| compound | space group | method | shear modulus [GPa] | Young's modulus [GPa] |
|---|---|---|---|---|
| ScHf3N4 | Cmmm | r²SCAN | 181 | 442 |